{"formula": "Pb2NbO2(SeO3)2Cl", "sg": "P21", "case": "Nb on Pb's site, site 2a at 0.31 0.45 0.52", "xc": "r²SCAN with HSE06 band edges", "remark": "further charges may be stable", "unpaired electrons (charge +3)": 0.00, "unpaired electrons (charge +2)": 1, "unpaired electrons (charge +1)": 2}
{"formula": "barium cuprate(010) surface", "sg": "Cmcm, No. 63", "case": "terminated by O over Ba", "xc": "DFT (r2SCAN)", "tensile surface stress averaged over directions [N/m]": 1.8}
{"formula": "Zr2Pt2GaBi(001) surface", "sg": "I-42d, No. 122", "case": "terminated by a half layer of Pt over Zr2GaBi, from the bulk band edges", "xc": "hybrid DFT (HSE06)", "electron affinity [eV]": 3.43}
{"formula": "La3MgAlS7", "sg": "P63, No. 173", "case": "Be_Al, at the chemical potential limit most favorable to the defect", "xc": "r²SCAN with HSE06 band edges", "formation energy with Fermi level at valence band top (charge +1) [eV]": 0.68, "formation energy with Fermi level at valence band top (charge -1) [eV]": 1.94}